amorphous HfO2 with 6.7 OH/nm², HfI4 adsorbed on a full inhibitor layer of butanethiol (bound by BuSH + OH* → C4H9S* + H2O; 3.3 per nm²), less one molecule per cell,, supercell area of 1.19 nm²
functional: r2SCAN+rVV10
remark: one patch of a glass that a learned potential made
shortest distance from the molecule's Hf to the surface's O: 2.09 Å
height of the precursor's Hf above the undisturbed layer's top heavy atom: 0.2 Å
net Bader charge of the adsorbed molecule: 0.00 e

W(110) with a (2×1) overlayer of 0.5 ML O in threefold hollow sites, HfCl4 adsorbed, supercell area of 1.13 nm²
functional: r2SCAN+rVV10
shortest distance from the molecule's Hf to the surface's O: 2.07 Å
shortest distance from the molecule's Cl to the surface's W: 2.53 Å
elongation of the molecule's most stretched Hf-Cl bond on adsorption: 20 %
net Bader charge of the adsorbed molecule: -0.02 e

amorphous SiO2 dried to 1.4 free OH per nm², with strained Si atoms exposed, (cyclopentadienyl)tris(dimethylamido)hafnium adsorbed, supercell area of 1.45 nm²
functional: r2SCAN+rVV10
remark: one patch of a glass that a learned potential made; the adsorbed molecule has a nearly broken bond; the slab has a lower form
shortest distance from the molecule's Hf to the surface's O: 2.04 Å
shortest distance from the molecule's N to the surface's Si: 1.84 Å
elongation of the molecule's most stretched Hf-N bond on adsorption: 23 %
net Bader charge of the adsorbed molecule: 0.01 e

β-phase Si3N4(0001) covered by 6.0 OH and 6.0 NH per nm², tetraisopropoxohafnium adsorbed, supercell area of 1.50 nm²
functional: r2SCAN+rVV10
remark: the slab has a lower form
shortest distance from the molecule's Hf to the surface's O: 2.34 Å
shortest distance from the molecule's O to the surface's H: 1.77 Å
elongation of the molecule's most stretched Hf-O bond on adsorption: 6 %
net Bader charge of the adsorbed molecule: 0.04 e